At the HSE06 ΔSCF on r2SCAN geometries level, an O atom (neighbours In at 2.09 Å (which has 5 O), In at 2.13 Å (6 O), In at 2.13 Å (5 O), In at 2.58 Å (6 O); 2.78 Å from the defect) at an O vacancy holding two H (charge 0; as two H on metals; the missing O was bonded to 4 In; nearest metals In at 2.0 Å, In at 2.2 Å, In at 2.3 Å, In at 2.6 Å and In at 3.7 Å) in amorphous In<sub>2</sub>O<sub>3</sub> (a-In<sub>2</sub>O<sub>3</sub>) (remark: not checked against measurements; a learned potential made the glass) shows a core-level O 1s binding-energy shift (relative to its element's mean in the defect-free film) of -0.02 eV.
At the HSE06 ΔSCF on r2SCAN geometries level, Au replacing Al in sapphire (alumina) (charge -2, atom: O with 3 Al at 1.78 to 1.86 Å, 1 Au at 2.09 Å and 1 O at 2.30 Å, 2.1 Å from the defect) (remark: such values missed their lab check) shows a core-level O 1s binding-energy shift (relative to the perfect crystal) of -1.42 eV.